We ran PBEsol on Ir₄Fe₃Si [I4/mmm] (remark: not the ground state) and found that its shear sound speed (polycrystalline) is 2.623 km s⁻¹ and its Debye temperature derived from elastic moduli is 373.4 K.
We ran PBEsol on Ti₂Mn₂CSi₂ [I4/mmm] and found that its shear sound speed (polycrystalline) is 4.491 km s⁻¹ and its Debye temperature derived from elastic moduli is 643.7 K.
When SnCdCu₂Se₃Te [Aem2] is calculated with PET-OMAD-S (machine-learned potential), the shear sound speed (polycrystalline) is 1.777 km s⁻¹ and the Debye temperature derived from elastic moduli is 202.7 K.
We ran PBEsol on PbInI₃ [Cmcm] and found that its shear sound speed (polycrystalline) is 0.875 km s⁻¹ and its Debye temperature derived from elastic moduli is 86.79 K.
When InCsSe₂ [C2/c] is calculated with r2SCAN, the shear sound speed (polycrystalline) is 1.117 km s⁻¹ and the Debye temperature derived from elastic moduli is 110.0 K.
When LuGe [Cmcm] (on the lattice of YGe) is calculated with r2SCAN, the shear sound speed (polycrystalline) is 2.196 km s⁻¹ and the Debye temperature derived from elastic moduli is 255.3 K.
When CuCo₈ [I4/mmm] is calculated with PBEsol, the shear sound speed (polycrystalline) is 3.365 km s⁻¹ and the Debye temperature derived from elastic moduli is 511.2 K.
We ran PBEsol on AlCsSe₂ [C2/c] (in the unit cell of CsGaSe₂) and found that its shear sound speed (polycrystalline) is 1.377 km s⁻¹ and its Debye temperature derived from elastic moduli is 141.9 K.